DFT results

AlN (aluminum nitride), Ir on the Al site, charge +1, spin 1/2, about C1 symmetry, nucleus: N with 3 Al at 1.87 to 1.92 Å and 1 Ir at 1.97 Å, 1.97 Å from the atom with the most spin; DFT-HSE06; ¹⁴N isotropic hyperfine coupling constant 10.0 MHz; dipolar hyperfine coupling T of ¹⁴N (A∥ = A_iso + 2T) 6.54 MHz; Voronoi spin population of the atom 0.116 electrons; s contribution to the site's PAW-sphere spin magnetisation 0.004 electrons; p-projected spin magnetization within the atom's PAW sphere 0.066 electrons
cubic boron nitride, B vacancy next to Si on the B site, charge +1, spin 3/2, about Cs symmetry, nucleus: N with 3 B at 1.52 to 1.53 Å, 2.85 Å from the atom with the most spin, mean of 2 alike; PBEsol on HSE06 geometries; ¹⁴N isotropic hyperfine coupling constant 10.4 MHz; dipolar hyperfine coupling T of ¹⁴N (A∥ = A_iso + 2T) 9.86 MHz; ¹⁴N nuclear quadrupole coupling constant 1.80 MHz; Voronoi spin population of the atom 0.573 electrons